DFT results

Q: What does GGA-PBE give for cubic manganese mercury telluride Mn3HgTe4 [P-43m, no. 215] (pressure: 2 GPa) (remark: doubtful)?
A: The DOS within ~0.2 eV of EF is 0.273 states/eV per atom and the spin polarization P close to the Fermi level is -24.51 %.

Q: What does GGA-PBEsol give for cubic strontium ruthenium oxide SrRuO3 [Pm-3m, no. 221] (in the unit cell of SrFeO3) (remark: doubtful)?
A: The DOS within ~0.2 eV of EF is 0.684 states/eV per atom.

Q: What does GGA-PBEsol give for NaCl-type YSe?
A: The DOS within ~0.2 eV of EF is 0.492 states/eV per atom and the average band velocity magnitude at EF is 8.541 10⁵ m/s.

Q: What does r²SCAN give for orthorhombic Pt-Au-Sn compound PtAuSn8 [C222, no. 21] (remark: doubtful)?
A: The DOS within ~0.2 eV of EF is 0.399 states/eV per atom.

Task: estimate the GGA-PBEsol result for Ti6GaPb [P-6m2] (remark: doubtful).
Answer: DOS within ~0.2 eV of EF 0.879 states/eV per atom

Q: What does optB88-vdW give for rock-salt SiC [Fm-3m]?
A: The DOS within ~0.2 eV of EF is 0.152 states/eV per atom and the average band velocity magnitude at EF is 5.003 10⁵ m/s.

Q: What does r²SCAN give for Sn2SiC [R3m]?
A: The DOS within ~0.2 eV of EF is 0.410 states/eV per atom and the average band velocity magnitude at EF is 7.302 10⁵ m/s.

Task: estimate the r²SCAN result for shandite Ni3Sn2S2 (+2% biaxial strain parallel to (11-20)).
Answer: DOS within ~0.2 eV of EF 0.466 states/eV per atom